Simulation summary

* amorphous Fe₅₁Ge₄₉: r2SCAN (remark: a learned potential made the glass; some cells are partly ordered) harmonic lattice specific heat C_V at 500 K 0.380 J/(g K), harmonic lattice specific heat C_V at 600 K 0.383 J/(g K)
* amorphous Sb₂₁Te₄₇Se₃₂: r2SCAN with HSE06's shift (remark: a learned potential made the glass) n at 1550 nm 4.392